crystal & symmetry & case & method & remark & mean density of states in a window of roughly ±0.4 eV centred on E$_F$ [states/eV per atom] \\
\hline
tetragonal Ti$_3$Mo$_2$Ni & P4/mmm & Ta at the Mo position (TaMo), 1 in 8 & r2SCAN meta-GGA & - & 1.043 \\
monoclinic TiSnSSe$_3$ & Cm & - & DFT-LDA & doubtful & 0.345 \\
hexagonal Hf$_4$SeS & P$\bar{6}$m2 & Mo at the Hf position (MoHf) (3-fold site), 1 in 16 & MS1 & - & 0.529 \\
TiCuNiAl & F-43m & - & DFT (PBEsol) & - & 0.520 \\